We ran r²SCAN on r²SCAN+rVV10 geometries on the reaction Nb-O + H2 → Nb-H + H-O of one molecule with one Nb-O bond in glassy Nb2O5 (averaged over 3 representative bonds) (remark: barely checked against measurements; a learned potential made the glass; probably about 0.2 eV too low, to judge by coupled cluster on molecules; the search is unsure in glasses with a metal; reducing the cations instead may be far more favourable; at some sites the attacked bond doesn't fully break; at some sites a higher saddle may lie on the way) and found that its transition-state energy (relative to the free gas and the empty glass) is 1.86 eV.
We ran PBE0-D3(BJ) on r²SCAN+rVV10 geometries on the reaction Si-Si + NH3 → Si-NH2 + H-Si of one molecule with one Si-Si bond in a-SiOₓ (x = 1.75, Si40O70 model) (representative site, bond length 2.31 Å, first shell of attacked Si: 3 O + 1 Si, first shell of leaving Si: 3 O + 1 Si at 104°, 112°, 113° to the bond) (remark: barely checked against measurements; the glass is a bond-switching model; other bonds change too; probably about 0.2 eV too low, to judge by coupled cluster on molecules) and found that its transition-state energy (relative to the free gas and the empty glass) is 3.44 eV.